Computed values

At the DFT (r2SCAN) level, monoclinic Cd2Si2As3P (space group C2, No. 5) shows a u_rms(As) along a at 298 K of 0.098 Å, a b-axis RMS displacement of As at 298 K of 0.090 Å, a r.m.s. amplitude of thermal vibration of As along the c-axis at T = 298 K of 0.090 Å, a u_rms(P) along a at 298 K of 0.085 Å, a b-axis RMS displacement of P at 298 K of 0.089 Å and a r.m.s. amplitude of thermal vibration of P along the c-axis at T = 298 K of 0.090 Å.
At the DFT (r2SCAN) level, orthorhombic V3LaO9 (space group C222_1, No. 20) shows a u_rms(La) along a at 298 K of 0.084 Å, a b-axis RMS displacement of La at 298 K of 0.094 Å, a r.m.s. amplitude of thermal vibration of La along the c-axis at T = 298 K of 0.101 Å, a u_rms(V) along a at 298 K of 0.100 Å, a b-axis RMS displacement of V at 298 K of 0.118 Å and a r.m.s. amplitude of thermal vibration of V along the c-axis at T = 298 K of 0.119 Å.
At the DFT (r2SCAN) level, tetragonal ordered Mg0.5Cd0.5S (space group P-4m2, No. 115) shows a r.m.s. amplitude of thermal vibration of Mg along the c-axis at T = 298 K of 0.120 Å, a u_rms,⊥c(Mg, 298 K) of 0.114 Å, a r.m.s. amplitude of thermal vibration of Cd along the c-axis at T = 298 K of 0.130 Å, a u_rms,⊥c(Cd, 298 K) of 0.129 Å and a u_rms,⊥c(S, 298 K) of 0.111 Å.
At the DFT (r2SCAN) level, ferroelectric RbH2PO4 (space group Fdd2) shows a u_rms(Rb) along a at 298 K of 0.155 Å, a b-axis RMS displacement of Rb at 298 K of 0.155 Å, a r.m.s. amplitude of thermal vibration of Rb along the c-axis at T = 298 K of 0.128 Å, a u_rms(H) along a at 298 K of 0.165 Å, a b-axis RMS displacement of H at 298 K of 0.166 Å and a r.m.s. amplitude of thermal vibration of H along the c-axis at T = 298 K of 0.172 Å.